1. ZrO₂ with the monoclinic P21/c structure and dual cation substitution by Sr (6.25%) and W (6.25%), zero pressure, one Zr₂₈Sr₂W₂O₆₄ SQS: DFT-LDA (remark: not checked against measurements) energy relative to the polar orthorhombic Pca2_1 phase -21.5 meV per formula unit
2. Sr,Ta co-doped antipolar orthorhombic Pbca Hf₀.₅Zr₀.₅O₂ with 3.12% Sr and 6.25% Ta on the cation sites, zero pressure, one Zr₁₅Hf₁₄Ta₂SrO₆₄ SQS: r2SCAN+rVV10 (remark: not checked against measurements) energy relative to the polar orthorhombic Pca2_1 phase -17.8 meV per formula unit
3. La:HfO₂, monoclinic P21/c, with La on 6.25% of cation sites, compensating V_O on 1.56% and uncompensated V_O on 3.12% of O sites, zero pressure, one Hf₃₀La₂O₆₁ SQS: r2SCAN+rVV10 (remark: not checked against measurements) energy relative to the polar orthorhombic Pca2_1 phase -17.2 meV per formula unit
4. monoclinic HfO₂ (space group P21/c) in which lanthanum substitutes for 12.5% of the cations, filling one by one consecutive cation layers normal to b of the polar phase, and 3.12% of the oxygen sites are left empty to compensate, fully relaxed Hf₂₈La₄O₆₂ supercell: r2SCAN+rVV10 (remark: not checked against measurements) energy relative to the polar orthorhombic Pca2_1 phase -15.8 meV per formula unit
5. tetragonal P42/nmc Hf₀.₅Zr₀.₅O₂ with Y substituting 12.5% of the cation sites and F substituting 6.25% of the anion sites, zero pressure, one Hf₁₄Zr₁₄Y₄O₆₀F₄ SQS: DFT-LDA (remark: the same calculation in r2SCAN+rVV10 missed its lab check) energy relative to the polar orthorhombic Pca2_1 phase 17.9 meV per formula unit
6. Y/Mo co-doped tetragonal HfO₂ (P42/nmc) with 12.5% Y and 6.25% Mo on the cation sites, zero pressure, one Hf₂₆Y₄Mo₂O₆₄ SQS: DFT (r2SCAN) (remark: the same calculation in r2SCAN+rVV10 missed its lab check; the tetragonal cell is distorted, and is tetragonal only on average) energy relative to the polar orthorhombic Pca2_1 phase -0.4 meV per formula unit
7. Sr,Nb co-doped antipolar orthorhombic Pbca HfO₂ with 6.25% Sr and 12.5% Nb on the cation sites, zero pressure, one Hf₂₆Nb₄Sr₂O₆₄ SQS: HSE06 on r2SCAN+rVV10 geometries (remark: not checked against measurements) energy relative to the polar orthorhombic Pca2_1 phase -7.1 meV per formula unit
8. antipolar orthorhombic Pbca Hf₀.₇₅Zr₀.₂₅O₂ with a magnesium cation fraction of 3.12% and a compensating oxygen-vacancy concentration of 1.56% of O sites, zero pressure, one Hf₂₃Zr₈MgO₆₃ SQS: DFT (r2SCAN) (remark: not checked against measurements) energy relative to the polar orthorhombic Pca2_1 phase -14.3 meV per formula unit
9. tetragonal (P42/nmc) HfO2 with Ca on 3.12% of the cation sites, compensating vacancies on 1.56% of the O sites and uncompensated vacancies on 3.12% of the O sites, stress-free, one quasi-random Hf31CaO61 cell: HSE06 on r2SCAN+rVV10 geometries (remark: the same calculation in r2SCAN+rVV10 missed its lab check; the tetragonal cell is distorted, and is tetragonal only on average) energy relative to the polar orthorhombic Pca2_1 phase 43.8 meV per formula unit
10. tetragonal (P42/nmc) ZrO2 with N on 3.12% of the anion sites and Cl on 3.12% of the anion sites, stress-free, Zr32O60N2Cl2 cell: r2SCAN+rVV10 (remark: this method missed its lab check; the tetragonal cell is distorted, and is tetragonal only on average) energy relative to the polar orthorhombic Pca2_1 phase 29.0 meV per formula unit
11. non-polar o-HfO₂ (Pbcn) containing La on 6.25% of the cation sites, charge-balancing vacancies on 1.56% of the O sites and excess uncompensated vacancies on 1.56% of the O sites, zero pressure, one Hf₃₀La₂O₆₂ SQS: r2SCAN+rVV10 (remark: not checked against measurements) energy relative to the polar orthorhombic Pca2_1 phase 78.6 meV per formula unit
12. HfO₂ with the monoclinic P21/c structure and dual cation substitution by Sr (6.25%) and W (6.25%), zero pressure, one Hf₂₈Sr₂W₂O₆₄ SQS: HSE06 on r2SCAN+rVV10 geometries (remark: not checked against measurements) energy relative to the polar orthorhombic Pca2_1 phase -47.5 meV per formula unit
13. non-polar orthorhombic (Pbcn) Hf0.5Zr0.5O2 with Mg on 6.25% of the cation sites and Ta on 12.5% of the cation sites, stress-free, one quasi-random Hf13Zr13Ta4Mg2O64 cell: DFT (PBEsol) (remark: not checked against measurements) energy relative to the polar orthorhombic Pca2_1 phase 56.6 meV per formula unit
14. oxygen-deficient antipolar Pbca HfO₂ with cation fractions of 6.25% Y and 6.25% Gd compensated by vacancies at 3.12% of the oxygen positions, zero pressure, one Hf₂₈Y₂Gd₂O₆₂ SQS: DFT-LDA (remark: not checked against measurements) energy relative to the polar orthorhombic Pca2_1 phase -3.9 meV per formula unit
15. tetragonal (P42/nmc) ZrO2 with Al on 6.25% of the cation sites and Cl on 3.12% of the anion sites, stress-free, one quasi-random Zr30Al2O62Cl2 cell: HSE06 on r2SCAN+rVV10 geometries (remark: the same calculation in r2SCAN+rVV10 missed its lab check) energy relative to the polar orthorhombic Pca2_1 phase 7.9 meV per formula unit
16. tetragonal (P42/nmc) Hf0.5Zr0.5O2 with Ba on 6.25% of the cation sites and W on 6.25% of the cation sites, stress-free, one quasi-random Hf14Zr14Ba2W2O64 cell: r2SCAN+rVV10 (remark: this method missed its lab check; the tetragonal cell is distorted, and is tetragonal only on average) energy relative to the polar orthorhombic Pca2_1 phase -18.6 meV per formula unit